Nb₃Co₂Cu in P3̄m1, no. 164; r2SCAN; crystal density: 8.966 g/cm3; average distance from each atom to its closest neighbor: 2.551 angstrom; a: 4.292 angstrom; cell length c: 5.342 angstrom; average distance from the Nb site to its first coordination shell: 2.836 angstrom
In₄N₃P in P4̄3m, no. 215; r2SCAN; crystal density: 6.195 g/cm3; average distance from each atom to its closest neighbor: 2.239 angstrom; a: 5.225 angstrom; average distance from the In site to its 4 nearest neighbors: 2.267 angstrom
CaZnSi2N4 in I-4; GLLB-SC (remark: doubtful); hole effective mass (harmonic mean over directions): 3.761 m_0
CdHgS2 in R3m; PBEsol; lowest optical phonon frequency at Γ (imaginary shown as negative): 22.78 cm-1
Cs₂Rb₂OAt₂ in I4/mmm, no. 139; r²SCAN+D3(BJ); formation energy: -1.56 eV per atom
ScInN₂ in P3m1, no. 156, under uniaxial strain of -4.5% in the [11̄00] direction, other dimensions fixed; rSCAN; calculated bandgap energy: 1.81 eV
Mg₂CdZnSe₂S₂ in C2, no. 5; r²SCAN+D3(BJ)-ATM; cell volume per atom: 23.8 Å^3/atom
PtRh3 in Cmmm; HISS; DOS near EF (about ±0.2 eV): 0.959 states/eV per atom; mean magnitude of the group velocity on the Fermi surface: 5.374 10⁵ m/s
TiNbNi in Ima2, no. 46; SevenNet-0 (machine-learned potential); formation energy: -0.28 eV per atom
Ge2TeSe3 in P-3m1; rVV10; DOS near EF (about ±0.4 eV): 0.592 states/eV per atom; largest normal-mode wavenumber at the simulation cell's Brillouin-zone center: 176.6 cm-1
Ta₅Pt in C2/m, no. 12; r2SCAN; formation energy: -0.29 eV per atom
Ba2Au in P-3m1; WC (remark: without LO-TO splitting); highest optical phonon frequency at Γ: 103 cm-1